DFT results

At the hybrid DFT (HSE06) level, rhombohedral Ca2AuO2Cl (space group R-3m) (remark: doubtful: the k-points may have missed a band edge, or a crossing of bands) shows a calculated band gap of 4.05 eV. At the SG4 level, In2Ga3As5 (space group Imm2) shows a calculated band gap of 0.00 eV. Measurements on Ga0.6In0.4As (alloy, F-43m) find a band gap of 0.9 eV (polycrystal, direct, n-type, extrapolated to 0 K, optical absorption). At the r2SCAN+D3(BJ) level, CdI2-type hafnium ditelluride (uniaxial strain ∥ [11-20]: -1.6%) shows a calculated band gap of 0.00 eV. According to LDA+U, monoclinic NaNCO (space group Cm) (lattice fixed to that of AgNCO) has a calculated band gap of 4.31 eV. At the optB88-vdW level, monoclinic Ba2SrTi3O9 (space group Cm) (under +3% shear between [001] and [100]) shows a calculated band gap of 2.14 eV. According to DFT-PBEsol, Ti2Co3NiSiGe3 (space group P1) (+1% uniaxial strain along [100]) has a calculated band gap of 0.00 eV. According to WC, HgZn6S7 (space group R3m) has a calculated band gap of 0.80 eV. At the hybrid DFT (HSE06) level, trigonal GaAl2P3 (space group P3m1) (uniaxial strain ∥ [0001]: +0.8%) shows a calculated band gap of 2.28 eV. At the hybrid DFT (HSE06) level, orthorhombic Pb2SnSeTe2 (space group Immm) shows a calculated band gap of 0.53 eV. At the hybrid DFT (HSE06) level, tetragonal CoAg2Cu2 (space group I4/mmm) (+1% equibiaxial strain in (001)) shows a calculated band gap of 0.00 eV. At the hybrid DFT (HSE06) level, orthorhombic Sc2TaFe2 (space group Cmmm) shows a calculated band gap of 0.00 eV. According to r2SCANh, CFN (space group Pmmn) has a calculated band gap of 6.97 eV. According to TM, tetragonal Nb2Mo2AgCu3 (space group P4mm) (+1.6% equibiaxial strain in (001)) has a calculated band gap of 0.00 eV. According to hybrid DFT (HSE06), rhombohedral Rh4Sb4SeS3 (space group R3) (+1.5% equibiaxial strain in (0001)) has a calculated band gap of 1.35 eV. According to LAK, tetragonal dizirconium silicide (Zr2Si) (space group I4/mcm) ([001] axis strained by +1.5%, remaining dimensions unchanged) has a calculated band gap of 0.00 eV. In the lab, unstrained Zr2Si (tetragonal, I4/mcm) shows a band gap of 0 eV (metallic, no gap). According to BEEF-vdW, cubic ordered Mg0.5Zn0.5Pt3 (space group Fm-3m) has a calculated band gap of 0.00 eV. At the r2SCAN+rVV10 level, In2Te5(II) (space group C2/c) shows a calculated band gap of 0.97 eV. According to M06-2X, tetragonal RbBrF (space group I4/mmm) has a calculated band gap of 6.40 eV. According to DFT (r2SCAN), BaZnPb2 (space group I4/mmm) has a calculated band gap of 0.00 eV. At the DFT-PBEsol level, SrCdSSe (space group R3m) shows a calculated band gap of 1.63 eV. At the hybrid DFT (HSE06) level, Hf4Zr4Mo3WIr4 (space group P-43m) shows a calculated band gap of 0.00 eV. At the hybrid DFT (HSE06) level, orthorhombic TlPbBr3 (space group Pnma) shows a calculated band gap of 3.41 eV. At the vdW-DF-cx level, CaYCo2Si (space group Imm2) (on the lattice of CaYCo2Ga) shows a calculated band gap of 0.00 eV. According to hybrid DFT (HSE06), monoclinic HfMoSn2Se8 (space group C2/m) ((010) in-plane biaxial strain of -2.25%, no out-of-plane cell relaxation) has a calculated band gap of 0.00 eV. At the HSE12s level, quaternary Heusler CrFeCoGe (space group F-43m) (-0.8% equibiaxial strain in (001)) shows a calculated band gap of 0.00 eV. According to r2SCAN+rVV10, monoclinic TlZnI3 (space group C2/m) has a calculated band gap of 3.22 eV. At the DFT (r2SCAN) level, Mn6C2O (space group P-421m) shows a calculated band gap of 0.00 eV. According to HSE12s, Mg6Pd2AlGa (space group Pmm2) (+0.5% uniaxial strain along [010]) has a calculated band gap of 0.00 eV. At the PBEsol+U level, NaAgZnSnS4 (space group I-4) shows a calculated band gap of 0.96 eV. At the hybrid DFT (HSE06) level, orthorhombic Ta5Ru (space group Cmmm) (under +3% shear between [010] and [100]) shows a calculated band gap of 0.00 eV. At the hybrid DFT (HSE06) level, Ba2TaO4 (space group I4/mmm) (-0.8% uniaxial strain along [001]) shows a calculated band gap of 0.00 eV. At the DFT-PBEsol level, tetragonal Sc2TiZnN (space group P4/mmm) (uniaxial strain ∥ [001]: -3%) shows a calculated band gap of 0.00 eV.